DFT results

- double perovskite Ca₃WO₆: optB86b-vdW formation energy -3.03 eV per atom; vs lab value: formation enthalpy -2930.5 kJ/mol, or -3.0372 eV/atom (298 K)
- Tl₂Te₃ in Cc: OFR2 lattice constant a 11.874 Å, lattice constant b 6.704 Å, lattice constant c 10.191 Å, cell angle β 122.08 degrees